Simulation summary

amorphous InGaZnO4 of low density (5.24 g/cm³), O atom (bonded to 2 In and 1 Ga; 3.99 Å from the defect) at interstitial H (charge -1; as H on metal; nearest metals In at 1.8 Å, Zn at 2.7 Å, Zn at 2.7 Å, Ga at 2.9 Å and Ga at 3.3 Å) | r²SCAN (remark: not checked against measurements; a learned potential made the glass; usually not the lowest form at this charge; without the cell's charged background, about 0.2 eV higher per unit of positive charge; with the core hole its sign may differ) | initial-state O 1s binding-energy shift (relative to its element's mean in the defect-free film) -0.36 eV | initial-state O 1s binding-energy shift (relative to the same atom without the defect) 0.01 eV